Calculated properties

crystal, system, functional, remark, "core-level Cl 2p3/2 binding energy (from the Fermi level, calibrated to one measured line) [eV]"
pristine molybdenum (110) substrate, "Cl atom (bonded to Ti, and to Mo of the surface; one of 2 alike) of intact adsorbed TiCl4, coverage 0.89 per nm²", PBEsol ΔSCF on r2SCAN+rVV10 geometries, "its lab check passed, but had no case like this; partly dissociated, with a bond stretched by over 18%; at best metastable, as a reacted form is lower", 198.94
pristine ruthenium (0001) substrate, "Cl atom (in Cl2Si; bonded to Si, and to Ru of the surface) of reacted SiH2Cl2 (split into Cl2Si (on Ru) and 2 × H (on Ru)), coverage 0.99 per nm²", RPBE ΔSCF on r2SCAN+rVV10 geometries, "its lab check passed, but had no case like this; other products may be lower", 198.88